Calculated properties

* unpassivated Ge(100) reconstructed into asymmetric dimers with p(2×2) periodicity, band of the Hf-N stretch of N bonded to two C and Hf (one mode per cell) at the reacting site after the step Hf(NEtMe)4 → Hf(NEtMe)3* + NEtMe*, lateral cell size 1.3 nm²: r2SCAN+rVV10 (remark: the product may have lower forms) vibrational frequency in the harmonic approximation 534 1/cm, harmonic frequency of the deuterated isotopologue (D replacing H) 476 1/cm